DFT results

formula & symmetry & case & method & remark & typical d$_{NN}$(Cu–Cu) [angstrom] & typical nearest-neighbor distance from Cu to Al [angstrom] & typical d$_{NN}$(Al–Al) [angstrom] \\
\hline
CuAl$_{2}$ & I4/mcm & atomic site-swapping disorder, long-range order parameter S = 0.51, with 1 fully ordered and 0 fully disordered & PBEsol & the lattice partly rebuilt itself on relaxing; a cell changed shape, which a film might not allow & 2.48 & 2.46 & 2.68 \\